Simulation summary

Within CCSD(T)//ωB97X-D3(BJ), electron-impact ion-pair formation from gas-phase SnH3(SH) yielding SnH3⁺ and SH⁻ (remark: not checked against measurements) is found to have a thermochemical reaction threshold ΔE(0 K) of 8.46 eV.